First-principles data

Formula	Space group	Case	Functional	Remark	Result
AgTi2(PO4)3	R-3c	electrons	r2SCAN + SOC	The electrons are so heavy that they may hop rather than move in bands, which the calculation assumes	Seebeck coefficient (1e+18 cm⁻³ doping, 900 K) -894 μV K⁻¹; Seebeck coefficient (1e+19 cm⁻³ doping, 900 K) -695 μV K⁻¹; Seebeck coefficient (1e+20 cm⁻³ doping, 900 K) -497 μV K⁻¹; Seebeck coefficient (1e+21 cm⁻³ doping, 900 K) -300 μV K⁻¹
SrAl₂Te₄	I422	calculated at 300 K	r2SCAN+rVV10	-	median free path of the heat carriers 14 nm; median group velocity vg of the heat carriers 1.7 km/s; median relaxation time τ of the heat carriers 9.9 ps
skutterudite IrSb₃	-	hole transport	r2SCAN + SOC	The undoped crystal's own electrons and holes change the coefficient by 10 μV/K or more up to 10¹⁸ per cm³ at 600 K and up to 10¹⁸ at 900 K, and the second set's often at heavier doping and lower temperature too. Those values hang on the gap, and on giving electrons and holes the same relaxation time. HSE06 gives these bands a gap of 0.70 eV	Seebeck coefficient (1e+18 cm⁻³ doping, 900 K) 174 μV K⁻¹; Seebeck coefficient (1e+19 cm⁻³ doping, 900 K) 166 μV K⁻¹; Seebeck coefficient (1e+20 cm⁻³ doping, 900 K) 85 μV K⁻¹
BaLaCuS₃	Pnma	-	r2SCAN+rVV10	-	mean on-site force constant Φii of Ba 74 N/m; mean on-site force constant Φii of La 135 N/m; mean on-site force constant Φii of Cu 56 N/m; mean on-site force constant Φii of S 99 N/m
BaPbSi2O6	Cmcm	-	r²SCAN	-	Fröhlich α (electrons) 3.43; electron polaron stabilization energy 179 meV; electron-polaron mass m_pol 2.0 m_0; mean longitudinal optical phonon energy 50 meV
Cu₆GeWS₈	P6₃mc	calculated at 300 K	r²SCAN	-	phonon thermal conductivity along the a axis 6.6 W/(m·K); κph ∥ b 6.6 W/(m·K); κL along c 5.0 W/(m·K)
Cs2K2RuO4	C2/m	-	r²SCAN	-	highest lattice vibrational frequency 691 cm⁻¹; arithmetic mean of the phonon frequencies 222 cm⁻¹; Debye temperature from the first moment of the phonon density of states 426 K; max. phononic bandgap width 62 cm⁻¹; zero-point vibrational energy (ZPVE) 41.3 meV atom⁻¹; specific heat at constant volume at 298 K 0.387 J/(g K)
monoclinic CuMnO₂	-	-	r2SCAN+U	-	average Cu vibrational frequency ωav 160 cm⁻¹; average Mn vibrational frequency ωav 270 cm⁻¹; average O vibrational frequency ωav 463 cm⁻¹
ZnSnAs₂	R3m	-	HSE06 + SOC	-	σaa/τ at zero doping and T = 300 K 0.36 ×10¹⁸ per Ω m s; σaa/τ at zero doping and T = 600 K 1.6 ×10¹⁸ per Ω m s; σaa/τ at zero doping and T = 900 K 3.5 ×10¹⁸ per Ω m s; conductivity-to-relaxation-time ratio (undoped, c direction, 300 K) 0.20 ×10¹⁸ per Ω m s; conductivity-to-relaxation-time ratio (undoped, c direction, 600 K) 0.85 ×10¹⁸ per Ω m s; conductivity-to-relaxation-time ratio (undoped, c direction, 900 K) 2.1 ×10¹⁸ per Ω m s
pyrochlore Cd₂Ru₂O₇	-	-	r²SCAN	-	one-dimensional rms displacement of Cd atoms at 298 K 0.089 Å; one-dimensional rms displacement of Ru atoms at 298 K 0.054 Å; one-dimensional rms displacement of O atoms at 298 K 0.086 Å
Cs₂LiGaF₆	P3̄m1	-	r²SCAN	-	mean on-site force constant Φii of Cs 34 N/m; mean on-site force constant Φii of Li 62 N/m; mean on-site force constant Φii of Ga 391 N/m; mean on-site force constant Φii of F 105 N/m
ZnCrRhO4	Imma	-	r2SCAN+U and HSE06	-	ε_inf 4.99; ε_ionic 4.31; n 2.23; birefringence δ 0.111; normal-incidence reflectance below the band gap 0.145; high-frequency polarizability α∞ 10.2 Å³ per formula unit
In₂Te₅(I)	-	-	r2SCAN+rVV10 and r2SCAN	signs depend on the cell's orientation	piezoelectric strain tensor component d11 59.3 pC/N; piezoelectric strain tensor component d12 -15.0 pC/N; piezoelectric strain tensor component d13 -19.6 pC/N; piezoelectric strain tensor component d15 -122 pC/N; piezoelectric strain tensor component d24 -7.0 pC/N; piezoelectric strain tensor component d26 -4.1 pC/N
CuAu-ordered InGaP2	P-4m2	-	r²SCAN	-	thermal-expansion term (dE_g/dT)_TE at 300 K -0.09 meV/K; band gap shift due to zero-point lattice expansion -28 meV; lattice-expansion term of the band-gap renormalisation at 300 K -41 meV
O3-NaRhO2	R-3m	electrons	r2SCAN + SOC	-	Seebeck coefficient (1e+18 cm⁻³ doping, 600 K) -740 μV K⁻¹; Seebeck coefficient (1e+19 cm⁻³ doping, 600 K) -541 μV K⁻¹; Seebeck coefficient (1e+20 cm⁻³ doping, 600 K) -345 μV K⁻¹; Seebeck coefficient (1e+21 cm⁻³ doping, 600 K) -163 μV K⁻¹
BaPd(SeO₃)₂	C2/c	-	HSE	-	ε_inf 3.34; n 1.83; birefringence δ 0.291; normal-incidence reflectance below the band gap 0.086; high-frequency polarizability α∞ 18.1 Å³ per formula unit